Task: estimate the MACE-MPA-0 (machine-learned potential) result for Sr4Al2Ge2AsP (space group Pm).
Answer: G_VRH 16.91 GPa, VRH Young's modulus 43.52 GPa, highest Gamma-point phonon wavenumber of the calculated cell 429.2 cm⁻¹, ΔH_mix relative to Sr2AlGeP (P21/m) and Sr2AlGeAs (P21/m) 1.250 meV atom⁻¹, Poisson's ratio νH in the Hill approximation 0.287 and longitudinal wave velocity of the polycrystalline aggregate 3.913 km s⁻¹

Q: What does r²SCAN give for YVSe4 (space group I41/a) (remark: doubtful: the cell is unstable against strain in DFT)?
A: The G_VRH is 14.31 GPa, the VRH Young's modulus is 39.85 GPa, the elastic stiffness constant C11 is 96.60 GPa, the elastic stiffness constant C12 is 53.19 GPa, the elastic stiffness constant C13 is 46.68 GPa and the elastic stiffness constant C33 is 77.40 GPa.

Task: estimate the LDA result for Ge4Te3Se (space group #221).
Answer: G_VRH 48.40 GPa, VRH Young's modulus 115.3 GPa, highest Gamma-point phonon wavenumber of the calculated cell 117.0 cm⁻¹, Poisson's ratio νH in the Hill approximation 0.191, longitudinal wave velocity of the polycrystalline aggregate 4.475 km s⁻¹ and transverse elastic wave velocity in the polycrystal 2.765 km s⁻¹

Q: What does PET-OMat-S (machine-learned potential) give for CoCu2Al3 (space group #156)?
A: The G_VRH is 49.51 GPa, the VRH Young's modulus is 130.2 GPa, the elastic stiffness constant C11 is 176.0 GPa, the elastic stiffness constant C12 is 93.54 GPa, the elastic stiffness constant C13 is 66.13 GPa and the elastic stiffness constant C33 is 255.2 GPa.

Q: What does PET-OMat-S+D3(BJ) (machine-learned potential) give for InBiS (space group #12)?
A: The G_VRH is 10.34 GPa, the VRH Young's modulus is 26.18 GPa and the Poisson's ratio νH in the Hill approximation is 0.266.

Task: estimate the MACE-MPA-0 (machine-learned potential) result for CsRb3Ag2PAs (space group #6).
Answer: G_VRH 8.12 GPa, VRH Young's modulus 21.27 GPa, highest Gamma-point phonon wavenumber of the calculated cell 276.1 cm⁻¹, ΔH_mix relative to Cs4Ag2PAs (Amm2) and Rb4Ag2PAs (Amm2) 4.384 meV atom⁻¹, Poisson's ratio νH in the Hill approximation 0.310 and longitudinal wave velocity of the polycrystalline aggregate 2.602 km s⁻¹

Q: What does rev-vdW-DF2 give for galena (lead sulphide) (space group #225)?
A: The G_VRH is 30.98 GPa, the VRH Young's modulus is 77.80 GPa, the elastic stiffness constant C11 is 92.18 GPa, the elastic stiffness constant C12 is 27.43 GPa, the elastic stiffness constant C13 is 39.66 GPa and the elastic stiffness constant C33 is 79.97 GPa.
Experimentally, it has a shear modulus of 31.9 GPa (galena, single crystal, 298 K), a Young's modulus of 70.2 GPa (rock salt, ultrasonic sound velocity), a C11 of 127 GPa (galena, single crystal, 298 K) and a C12 of 29.8 GPa (cubic).

Q: What does PET-OMat-S (machine-learned potential) give for HfZr4N5 (space group I4/mmm)?
A: The G_VRH is 129.3 GPa, the VRH Young's modulus is 328.9 GPa, the elastic stiffness constant C11 is 404.1 GPa, the elastic stiffness constant C12 is 200.4 GPa, the elastic stiffness constant C13 is 116.4 GPa and the elastic stiffness constant C33 is 486.1 GPa.

Task: estimate the EAM (force field) result for Ta5Mo (space group #12).
Answer: G_VRH 73.27 GPa, VRH Young's modulus 196.0 GPa, Poisson's ratio νH in the Hill approximation 0.338, longitudinal wave velocity of the polycrystalline aggregate 4.353 km s⁻¹, transverse elastic wave velocity in the polycrystal 2.155 km s⁻¹ and Debye characteristic temperature from elastic data 277.1 K

Task: estimate the SevenNet-0 (machine-learned potential) result for LaAlGe2 (space group P-3m1).
Answer: G_VRH 9.69 GPa, VRH Young's modulus 27.60 GPa, elastic stiffness constant C11 78.36 GPa, elastic stiffness constant C12 54.68 GPa, elastic stiffness constant C13 49.41 GPa and elastic stiffness constant C33 86.86 GPa

Task: estimate the r²SCAN result for KNaCa2Br6 (space group #146).
Answer: G_VRH 8.88 GPa, VRH Young's modulus 23.56 GPa, elastic stiffness constant C11 34.14 GPa, elastic stiffness constant C12 18.05 GPa, elastic stiffness constant C13 17.60 GPa and elastic stiffness constant C33 30.41 GPa

Q: What does MACE-MPA-0 (machine-learned potential) give for RuPN (space group #31)?
A: The G_VRH is 38.98 GPa, the VRH Young's modulus is 106.6 GPa, the highest Gamma-point phonon wavenumber of the calculated cell is 346.1 cm⁻¹, the ΔH_mix relative to RuN2 (Pnnm) and RuP2 (Pnnm) is 80.19 meV atom⁻¹, the Poisson's ratio νH in the Hill approximation is 0.367 and the longitudinal wave velocity of the polycrystalline aggregate is 5.220 km s⁻¹.

Task: estimate the MACE-MPA-0 (machine-learned potential) result for V4CuAgGa2 (space group #6).
Answer: G_VRH 38.15 GPa, VRH Young's modulus 103.6 GPa, highest Gamma-point phonon wavenumber of the calculated cell 216.2 cm⁻¹, ΔH_mix relative to V2CuGa (P21/m) and V2AgGa (P21/m) 11.90 meV atom⁻¹, Poisson's ratio νH in the Hill approximation 0.358 and longitudinal wave velocity of the polycrystalline aggregate 4.769 km s⁻¹

Task: estimate the PET-OMat-S (machine-learned potential) result for Y3LuCu4C4 (space group #121).
Answer: G_VRH 57.39 GPa, VRH Young's modulus 148.4 GPa, highest Gamma-point phonon wavenumber of the calculated cell 818.7 cm⁻¹, ΔH_mix relative to YCuC (P42/mmc) and LuCuC (P42/mmc) 0.835 meV atom⁻¹, Poisson's ratio νH in the Hill approximation 0.293 and longitudinal wave velocity of the polycrystalline aggregate 5.465 km s⁻¹

Q: What does PET-MAD-S 1.6 (machine-learned potential) give for BaIn4Bi2 (space group #136)?
A: The G_VRH is 4.12 GPa, the VRH Young's modulus is 11.83 GPa, the elastic stiffness constant C11 is 34.62 GPa, the elastic stiffness constant C12 is 28.03 GPa, the elastic stiffness constant C13 is 26.52 GPa and the elastic stiffness constant C33 is 43.71 GPa.

Task: estimate the HSE06 result for Mg3CdHgSeTe4 (space group Cm).
Answer: G_VRH 14.42 GPa, VRH Young's modulus 38.57 GPa, ΔH_mix relative to Cd4HgSeTe4 (Imm2) and Mg4HgSeTe4 (Imm2) -3.362 meV atom⁻¹, Poisson's ratio νH in the Hill approximation 0.337, longitudinal wave velocity of the polycrystalline aggregate 3.456 km s⁻¹ and transverse elastic wave velocity in the polycrystal 1.713 km s⁻¹